Simulation summary

Crystal, Space group, Case, Theory, Remark, Result
RhAl (rhodium aluminide), #221, "Cr diffusion by exchange with a vacancy, on Al's site, paired with a vacancy of Al", PBEsol on r2SCAN geometries, not checked against measurements, binding energy of the solute–vacancy pair (positive values mean binding) -0.04 eV
amorphous In-Ga-Zn oxide (In:Ga:Zn = 1:4:1), -, "O atom (bonded to 1 In and 2 Ga; 2.35 Å from the defect) at interstitial H (charge -1; as a hydroxyl; nearest metals Zn at 2.7 Å, In at 2.7 Å, In at 3.1 Å, Zn at 3.2 Å and Ga at 3.3 Å)", r2SCAN, "such values missed their lab check; a learned potential made the glass; metals trap two of the electrons, and in HSE06 such forms are almost never as stable as charge +1", C_Q(¹⁷O) 4.67 MHz; electric-field-gradient (EFG) asymmetry η 0.69
"hydrolytic scission of the Si–C bond of Si(OH)2F–CH3, a molecular model of low-k organosilicate glass, promoted by ethylenediamine (EDA) in water", -, "3 further explicit waters, etchant at 1 mol/L, associative path", B3LYP-D4/C-PCM, this method missed its lab check, increase in Gibbs energy at 25 °C across the pair of points setting the barrier in ωB97M-V 137.1 kJ/mol
bare Ir(111), -, "band of the C-H stretch of CH bonded to two C, Ir and Pt (2 modes per cell) at the reacting site after the step Pt(MeCp)Me3 → C9H15Pt* + H* (Pt(MeCp)Me3 dissociates at a C-H bond of the ring's methyl), 1.0 nm² cell", PBEsol, not checked against measurements; the product may have lower forms, IR intensity per cell with the field normal to the surface 0.3 km/mol
a single Zn adatom at a close-packed step of Ag(100), -, -, transition-state theory on r2SCAN+rVV10, "this method missed its lab check on barriers; the prefactor is assumed, and may be tenfold off", per-path rate constant for interlayer exchange down the step at 25 °C 1.2e+06 s⁻¹; per-path rate constant for interlayer exchange down the step at 100 °C 2.4e+07 s⁻¹; per-path rate constant for interlayer exchange down the step at 250 °C 7.8e+08 s⁻¹; per-path rate constant for interlayer exchange down the step at 400 °C 5.3e+09 s⁻¹
BiSbTe3, #10, "Mo_{i}, an ordered alloy, in the growth that favours it most, with chemical potentials relative to the elements of -0.48 eV for Mo", r2SCAN+rVV10 with HSE06 band edges, an unsure finite-size correction; a lower state may be missing; not checked against measurements, "defect formation energy ΔH_D,q (q = +3, E_F = E_V) 1.33 eV; defect formation energy ΔH_D,q (q = +2, E_F = E_V) 1.84 eV; defect formation energy ΔH_D,q (q = +1, E_F = E_V) 2.20 eV; defect formation energy ΔH_D,q (q = 0, E_F = E_V) 2.72 eV; defect formation energy with E_F halfway between the VBM and CBM 2.24 eV"
reaction RuOF4(g) + SiH2Cl2(g) → RuO(SiHCl2)F3(g) + HF(g), -, -, ωB97X-D3(BJ), -, "entropy of activation at 298 K and 1 bar (singlet pathway, from separated reactants) -164.0 J/(mol K); ZPE contribution to ΔH‡ relative to the separated reactants on the singlet surface -5.2 kJ/mol"
4H-carborundum, -, "C_{i}–C_{Si}, 4H polytype, charge +1, spin 1/2, on the quasi-cubic site of Si, about Cs symmetry, nucleus: C with 3 C at 1.40 to 1.47 Å, part of the defect, 1.4 Å from the atom with the most spin", r2SCAN on HSE06 geometries, -, site spin magnetisation (Voronoi-cell integration) -0.008 electrons